Simulation summary

DFT (r2SCAN) gives bertrandite (Be4Si2O7(OH)2) an optical permittivity ε_opt of 2.57, an ionic contribution to the dielectric constant of 2.64, a RI of 1.60, a birefringence δ of 0.026, a sub-gap reflectivity R of 0.054 and an electronic contribution to the polarizability of 12.4 Å³ per formula unit. Experiment gives it a refractive index of 1.605 (bertrandite, at 589 nm, single tabulated index) and a size of the birefringence of 0.027 (bertrandite, single crystal).

r2SCAN and r2SCAN+rVV10 predicts that CuScTe2 (space group No. 160) has an optical permittivity ε_opt of 12.8, an ionic contribution to the dielectric constant of 7.06, a RI of 3.58, a birefringence δ of 0.223, a sub-gap reflectivity R of 0.318 and an electronic contribution to the polarizability of 19.8 Å³ per formula unit.